{"compound": "Ba2ZrMnO6", "space_group": "Fm-3m", "method": "PBEsol+U", "remark": "not the ground state", "magnetic moment per atom [μB per atom]": 0.30}
{"compound": "L12 trinickel aluminide", "system": "(110) biaxial strain, ε = +3.6%", "method": "DFT (LDA)", "remark": "doubtful: the smearing may have much effect on the result", "magnetic moment per atom [μB per atom]": 0.10, "measured": "unstrained Ni3Al (L12, Pm-3m): saturation moment per atom 0.0575 μB"}
{"compound": "γ′-tetranickel nitride", "system": "(001) biaxial strain, ε = -0.8%", "method": "DFT-PBEsol", "magnetic moment per atom [μB per atom]": 0.27}
{"compound": "AcCuTeO₆", "space_group": "P312", "system": "strained +2.4% in shear between [11-20] and [0001]", "method": "mBEEF", "magnetic moment per atom [μB per atom]": 0.22}
{"compound": "TaCo", "space_group": "Pm-3m", "system": "using the VCo cell parameters", "method": "DFT-r2SCAN", "magnetic moment per atom [μB per atom]": 0.88}
{"compound": "Ni9GaGe2", "space_group": "P-3m1", "method": "HISS", "magnetic moment per atom [μB per atom]": 0.42}
{"compound": "ordered MoGe₀.₂₅Sn₀.₇₅", "space_group": "P-43m", "method": "DFT-HSE06", "magnetic moment per atom [μB per atom]": 1.02}
{"compound": "Ni3In", "space_group": "Pm-3m", "method": "DFT (LDA)", "magnetic moment per atom [μB per atom]": 0.13}
{"compound": "MnCo₂Sn₃", "space_group": "Cmmm", "system": "+2% biaxial strain in (100), no Poisson relaxation", "method": "OFR2", "magnetic moment per atom [μB per atom]": 0.64}
{"compound": "TiMn₂Ga", "space_group": "Fm-3m", "system": "(001) biaxial strain, ε = -1.2%", "method": "MGGAC", "remark": "doubtful", "magnetic moment per atom [μB per atom]": 1.26}
{"compound": "Hf2TiMnAl3", "space_group": "P6mm", "method": "r2SCAN+rVV10", "remark": "doubtful", "magnetic moment per atom [μB per atom]": 0.31}
{"compound": "ordered Co₅Si₀.₅Ge₀.₅", "space_group": "C2/m", "method": "DFT-PBEsol", "remark": "doubtful: it relaxed to a cell whose proportions differ from the given one's by over 8%", "magnetic moment per atom [μB per atom]": 0.99}
{"compound": "Fe₅In", "space_group": "P-3m1", "method": "DFT (LDA)", "magnetic moment per atom [μB per atom]": 1.98}
{"compound": "MnFe₂Ni₃", "space_group": "P2/m", "method": "rVV10+SOC", "magnetic moment per atom [μB per atom]": 1.38}
{"compound": "MoF3", "space_group": "R-3c", "method": "BLYP", "remark": "not the ground state", "magnetic moment per atom [μB per atom]": 0.75}
{"compound": "Pt7Ni2", "space_group": "P-31m", "method": "DFT-r2SCAN", "magnetic moment per atom [μB per atom]": 0.45}
{"compound": "TiVS2Te2", "space_group": "P-6m2", "system": "on the lattice of TiMoS2Te2", "method": "rVV10", "magnetic moment per atom [μB per atom]": 0.18}
{"compound": "manganese aluminum", "space_group": "Pm-3m", "system": "+1.6% biaxial strain in (110), no Poisson relaxation", "method": "DFT (LDA)", "magnetic moment per atom [μB per atom]": 0.91}
{"compound": "CoAlRuCu", "space_group": "I4/mmm", "method": "r2SCAN+rVV10", "magnetic moment per atom [μB per atom]": 0.61}
{"compound": "Ir₃WO₈", "space_group": "Immm", "method": "BLYP", "magnetic moment per atom [μB per atom]": 0.00}
{"compound": "Na2NiO2", "space_group": "R-3m", "method": "DFT-HSE06", "remark": "doubtful: it relaxed to a cell whose proportions differ from the given one's by over 8%", "magnetic moment per atom [μB per atom]": 0.40}
{"compound": "Cu2Sb-type manganese aluminum germanide", "space_group": "P4/nmm", "system": "pressure: 10 GPa", "method": "DFT (LDA)", "magnetic moment per atom [μB per atom]": 0.63, "measured": "MnAlGe (Cu2Sb type, P4/nmm) at ambient pressure: saturation moment per atom 0.567 μB"}
{"compound": "HfVS₂Se₂", "space_group": "C2/m", "method": "rVV10", "magnetic moment per atom [μB per atom]": 0.17}
{"compound": "Mn₂CSb", "space_group": "P6₃/mmc", "system": "using the Nb₂CSb cell parameters", "method": "DFT-PBEsol", "magnetic moment per atom [μB per atom]": 1.22}